BeSiSb2 (I-42d, #122); r²SCAN+rVV10; mean Be Bader volume: 3.5 Å^3; mean Si Bader volume: 21.4 Å^3; mean Sb Bader volume: 36.2 Å^3
TlBiI4 (C2/c, #15); r²SCAN+rVV10; mean Tl Bader volume: 33.4 Å^3; mean Bi Bader volume: 24.6 Å^3; mean I Bader volume: 50.6 Å^3
CuScSnSe3 (C2/m, #12); r²SCAN; mean Cu Bader volume: 15.1 Å^3; mean Sc Bader volume: 10.9 Å^3; mean Sn Bader volume: 22.4 Å^3; mean Se Bader volume: 28.8 Å^3
BaNi3S3 (P6_3/m, #176); r²SCAN; mean Ba Bader volume: 25.1 Å^3; mean Ni Bader volume: 11.0 Å^3; mean S Bader volume: 22.7 Å^3
CuRuO4 (P2_1/c, #14); r²SCAN+U; mean Cu Bader volume: 8.8 Å^3; mean Ru Bader volume: 9.4 Å^3; mean O Bader volume: 11.0 Å^3
Ce2OsN3 (Immm, #71); r²SCAN; mean Ce Bader volume: 16.6 Å^3; mean Os Bader volume: 16.1 Å^3; mean N Bader volume: 11.7 Å^3
Li2Au4AlSn (R-3m, #166); r²SCAN; mean Li Bader volume: 3.3 Å^3; mean Au Bader volume: 25.1 Å^3; mean Al Bader volume: 6.5 Å^3; mean Sn Bader volume: 19.8 Å^3
Sr3WN4 (Pmn2_1, #31); r²SCAN; mean Sr Bader volume: 19.7 Å^3; mean W Bader volume: 13.3 Å^3; mean N Bader volume: 20.7 Å^3
Mg4Pt5Ga (P4/mmm, #123); r²SCAN; mean Mg Bader volume: 5.2 Å^3; mean Pt Bader volume: 24.5 Å^3; mean Ga Bader volume: 10.1 Å^3
Co5Ni2Ga (Amm2, #38); r²SCAN; mean Co Bader volume: 10.8 Å^3; mean Ni Bader volume: 11.2 Å^3; mean Ga Bader volume: 11.2 Å^3
C5H5BrN2 (P21/c); r²SCAN+rVV10; mean C Bader volume: 9.6 Å^3; mean H Bader volume: 5.1 Å^3; mean N Bader volume: 16.6 Å^3; mean Br Bader volume: 33.4 Å^3
HfTi2N3 (Immm, #71); r²SCAN; mean Hf Bader volume: 10.3 Å^3; mean Ti Bader volume: 8.1 Å^3; mean N Bader volume: 11.7 Å^3
SrMgAuSn2 (I-4m2, #119); r²SCAN; mean Sr Bader volume: 21.0 Å^3; mean Mg Bader volume: 7.2 Å^3; mean Au Bader volume: 31.4 Å^3; mean Sn Bader volume: 35.3 Å^3
C14H12MnNO3 (P-1); r²SCAN+rVV10; mean N Bader volume: 10.9 Å^3; mean H Bader volume: 6.6 Å^3; mean Mn Bader volume: 9.0 Å^3; mean C Bader volume: 9.9 Å^3; mean O Bader volume: 19.7 Å^3
Bi2MnBr8 (C2/m, #12); r²SCAN+U+rVV10; mean Bi Bader volume: 21.7 Å^3; mean Mn Bader volume: 12.2 Å^3; mean Br Bader volume: 34.3 Å^3
RbFe2AuI8 (C2/m, #12); r²SCAN+U+rVV10; mean Rb Bader volume: 31.5 Å^3; mean Fe Bader volume: 14.8 Å^3; mean Au Bader volume: 23.3 Å^3; mean I Bader volume: 48.3 Å^3
LaAg4Zn (F-43m, #216); r²SCAN; mean La Bader volume: 22.2 Å^3; mean Ag Bader volume: 19.9 Å^3; mean Zn Bader volume: 20.8 Å^3
Y2Pt3AuSi4 (P-4m2); r²SCAN; mean Y Bader volume: 15.1 Å^3; mean Pt Bader volume: 24.8 Å^3; mean Au Bader volume: 21.6 Å^3; mean Si Bader volume: 12.2 Å^3
Sr2TmRuO6 (P2_1/c, #14); r²SCAN; mean Sr Bader volume: 16.3 Å^3; mean Tm Bader volume: 11.7 Å^3; mean Ru Bader volume: 9.7 Å^3; mean O Bader volume: 13.3 Å^3
W3MnIr4 (I4/mmm, #139); r²SCAN; mean W Bader volume: 13.1 Å^3; mean Mn Bader volume: 9.7 Å^3; mean Ir Bader volume: 16.9 Å^3
Tl3PaSb3S8 (R-3m, #166); r²SCAN+rVV10; mean Tl Bader volume: 30.5 Å^3; mean Pa Bader volume: 20.1 Å^3; mean Sb Bader volume: 20.3 Å^3; mean S Bader volume: 28.7 Å^3
CrHfTiO6 (P4_2nm, #102); r²SCAN+U; mean Cr Bader volume: 6.9 Å^3; mean Hf Bader volume: 9.8 Å^3; mean Ti Bader volume: 6.9 Å^3; mean O Bader volume: 12.3 Å^3
Ag2Mn2Fe(PO4)3 (C2, #5); r²SCAN+U; mean Ag Bader volume: 18.1 Å^3; mean Mn Bader volume: 10.0 Å^3; mean Fe Bader volume: 7.9 Å^3; mean P Bader volume: 2.8 Å^3; mean O Bader volume: 13.1 Å^3
Y3TcO7 (C222_1, #20); r²SCAN; mean Y Bader volume: 12.5 Å^3; mean Tc Bader volume: 9.9 Å^3; mean O Bader volume: 13.9 Å^3
W2Ni3Si (P6_3/mmc, #194); r²SCAN; mean W Bader volume: 14.5 Å^3; mean Ni Bader volume: 10.7 Å^3; mean Si Bader volume: 11.0 Å^3
Ca2ZrTiN4 (P2/m); r²SCAN; mean Ca Bader volume: 11.3 Å^3; mean Zr Bader volume: 10.6 Å^3; mean Ti Bader volume: 8.0 Å^3; mean N Bader volume: 14.5 Å^3
Ba3In2Sn4 (C2/m, #12); r²SCAN; mean Ba Bader volume: 30.4 Å^3; mean In Bader volume: 29.4 Å^3; mean Sn Bader volume: 40.3 Å^3
Y4MgAg3 (Pmmm, #47); r²SCAN; mean Y Bader volume: 18.7 Å^3; mean Mg Bader volume: 22.5 Å^3; mean Ag Bader volume: 33.3 Å^3
Zr4GaAlC2 (P-6m2); r²SCAN; mean Zr Bader volume: 14.3 Å^3; mean Ga Bader volume: 25.3 Å^3; mean Al Bader volume: 26.1 Å^3; mean C Bader volume: 14.6 Å^3
MoO3 (molybdenum(VI) oxide) (Pc, #7); r²SCAN; mean Mo Bader volume: 9.0 Å^3; mean O Bader volume: 14.8 Å^3
Pr2Hf2O5S2 (I4/mmm, #139); r²SCAN; mean Pr Bader volume: 17.3 Å^3; mean Hf Bader volume: 10.9 Å^3; mean O Bader volume: 16.2 Å^3; mean S Bader volume: 25.5 Å^3
CaY2Zn6 (P6/mmm, #191); r²SCAN; mean Ca Bader volume: 13.9 Å^3; mean Y Bader volume: 16.7 Å^3; mean Zn Bader volume: 22.5 Å^3